Simulation summary

Crystal & System & Theory & Remark & Result \\
\hline
gas-phase dissociative electron attachment e⁻ + RuMeCl2 → RuCl2⁻ + CH3 & - & r²SCAN-D4//ωB97X-D3(BJ) & not checked against measurements & 0 K thermochemical limit for the reaction -0.52 eV \\
initially bare Ru(0001), after adsorbing 7.9 F per nm² & 0.76 nm² cell & r²SCAN+rVV10 & from a provisional projection & mean ICOHP in the starting surface of the ruthenium–ruthenium back bonds that remain intact, surface Ru subsequently bonded to 1 added F -1.57 eV; avg. ICOHP (Ru–Ru back bonds, intact), after modification, surface Ru bound to 1 added F -1.49 eV \\
SiO$_2$ on (111)-oriented Si & Si atom (bonded to 1 H at 1.50 Å and 4 O at 1.65 to 1.78 Å; bonded to the added H; 5.1 Å into the amorphous SiO2 from the interface) at interstitial H (charge -1; 6.0 Å into the amorphous SiO2 from the interface) in a stack & HSE06 ΔSCF & atoms' shifts narrowly missed their lab check; one small model of the interface; the frozen core made Si's shifts 12% too large in test molecules & XPS binding-energy shift of Si 2p from the same atom's defect-free value -2.00 eV \\
elementary step Ti(NH$_2$)Cl$_4$* → Ti(NH$_2$)Cl$_3$* + Cl* at the N/Ti-terminated (100) surface of TiN & - & harmonic transition-state theory on RPBE//rev-vdW-DF2 & - & log10 of the forward rate constant in s⁻¹ at 200 °C 5.6; log10 of the forward rate constant in s⁻¹ at 300 °C 6.9; log10 of the forward rate constant in s⁻¹ at 400 °C 7.8; log10 of the reverse rate constant in s⁻¹ at 300 °C, per site at unit coverages 0.5 \\
the reaction Al(CH3CH(CH2)CH3)2(CH3CH(CH3)O)* → Al(CH3CH(CH2)CH3)2* + CH3CH(CH3)O* on Al-terminated γ-TiAl(110) & - & r²SCAN+rVV10//rev-vdW-DF2 & this method puts whole depositions too far uphill; the slab's lower magnetic state isn't used & reaction energy with each species adsorbed separately 0.23 eV \\
ZrO$_2$ in the tetragonal P42/nmc structure with La replacing 3.12% of the cations and F replacing 1.56% of the anions & stress-free, one quasi-random Zr31LaO63F cell & DFT (LDA) & not checked against measurements & direction-averaged optical permittivity 5.54 \\
amorphous InGaZnO4 (cooled at 270 K/ps) & In atom (bonded to 5 O; 3.45 Å from the defect) at interstitial H (charge +1; as a hydroxyl; nearest metals Ga at 2.3 Å, Ga at 2.5 Å, In at 3.2 Å, Ga at 3.4 Å and In at 3.5 Å) & HSE06 on r²SCAN geometries & such values missed their lab check, which had only other elements; a learned potential made the glass; includes a lasting rearrangement of the glass & ¹¹⁵In nuclear quadrupole coupling constant (C_Q) 77 MHz \\
tetragonal (P42/nmc) Hf0.5Zr0.5O2 with Ce on 12.5% of the cation sites & clamped to the polar phase's (001) plane at -2% biaxial strain, in its own lowest orientation, one quasi-random Hf14Zr14Ce4O64 cell & DFT (LDA) & the same calculation in r2SCAN+rVV10 missed its lab check & ε$_r$^S (static, mean) 39.3; static ε$_{zz}$ at fixed strain (z along both the film normal and the fourfold axis) 22.7; smallest principal value of ε$_r$^S (static) 22.7; intermediate principal component of the static permittivity tensor (clamped) 43.4; maximum principal value of the clamped static dielectric tensor (constant strain) 51.8 \\
bare Co(0001) versus amorphous SiO2 with 4.1 OH per nm² & initial uptake of (cyclopentadienyl)trimethoxohafnium with no inhibitor, precursor at 10 Pa & transition-state theory on r²SCAN+rVV10 (no better than guessing on published processes) & this method missed its lab check on sticking probabilities; first steps on ideal surfaces, not a film's selectivity; one patch of a glass that a learned potential made; the slab has a lower form; this approach missed its lab check on selectivity; uptake on Co(0001) may be too high & log10[uptake rate on Co(0001) / uptake rate on SiO$_2$] at 150 °C 0.0; log10[uptake rate on Co(0001) / uptake rate on SiO$_2$] at 250 °C 0.0; log10[uptake rate on Co(0001) / uptake rate on SiO$_2$] at 350 °C 0.6 \\
isolated neutral Ti–Ag atom pair & lowest electronic state found, head-on collision, by centre-of-mass energy & scalar-relativistic MP2 & not checked against measurements & distance of closest approach r$_0$ at E = 1000 eV 0.599 Å; distance of closest approach r$_0$ at E = 3000 eV 0.4126 Å \\
amorphous In-Ga-Zn oxide (In:Ga:Zn = 2:1:3) & In atom (with a share of the trapped electrons; neighbours O at 2.12, 2.12, 2.17 and 2.21 Å; nearest metal Ga at 2.83 Å; 1.94 Å from the defect) at an O vacancy (charge 0; the missing O was bonded to 1 In, 2 Ga and 1 Zn; nearest metals Ga at 1.5 Å, In at 1.9 Å, Zn at 2.0 Å, Ga at 2.4 Å and In at 3.2 Å) & HSE06 on r²SCAN geometries & such values missed their lab check, which had only other elements; a learned potential made the glass & ¹¹⁵In nuclear quadrupole coupling constant (C_Q) 198 MHz; quadrupolar asymmetry parameter η$_Q$ 0.39 \\
Er-doped layered hexagonal AlN (25% of cation sites, layers held flat) & stress-free, one quasi-random Al36Er12N48 cell & r²SCAN+rVV10 & not checked against measurements & cell parameter a 3.446 Å; c-axis lattice parameter 4.444 Å \\
methylated silica glass (SiCOH) with equal numbers of methyl groups and Si atoms (simulation cell Si$_{22}$C$_{22}$O$_{33}$H$_{66}$) & one CO2 molecule, at one cell's lowest site, centred 1.25 Å from the nearest atom of the undisturbed glass, closest contact O to H 2.53 Å, at rest & r²SCAN+rVV10 & the glass is a bond-switching model & harmonic wavenumber ν̃ of the highest-frequency guest mode in a rigid glass matrix 2410 cm^-1; 2nd highest harmonic frequency from the guest-only partial Hessian 1360 cm^-1; 3rd highest harmonic vibrational wavenumber of the guest in the rigid glass 630 cm^-1; harmonic wavenumber ν̃ of the 4th highest guest mode in a rigid glass matrix 630 cm^-1; harmonic wavenumber ν̃ of the 5th highest guest mode in a rigid glass matrix 130 cm^-1; harmonic wavenumber ν̃ of the 6th highest guest mode in a rigid glass matrix 100 cm^-1 \\
zincblende AsGa & Ga on the As site, charge -1, spin 1/2, about C3v symmetry, nucleus: As with 4 Ga at 2.45 Å, 7.96 Å from the atom with the most spin, mean of 3 alike & DD-PBE0 on HSE06 geometries & rough, as it's sensitive to the k-mesh & ⁷⁵As nuclear quadrupole coupling constant -6.44 MHz \\
Ga in place of one Si atom 3.1 Å below the Ni-terminated δ-Ni2Si(100) surface & axes b < a < c & BEEF-vdW on rescaled rev-vdW-DF2 geometries & the same calculation in rev-vdW-DF2 missed its lab check on pure metals & segregation energy relative to the equivalent site 3.5 Å below the surface (negative if this site is favored) 0.05 eV \\
wurtzite AlN with Ca on 16.7% of the cation sites and Ti on 16.7% of the cation sites & stress-free, one quasi-random Al32Ca8Ti8N48 cell & r²SCAN+rVV10 & - & mean basal-plane Born effective charge of N (⊥ c) -2.71 e; mean transverse (Born) effective charge Z*$_T$ of N for displacement and polarization along c -2.83 e \\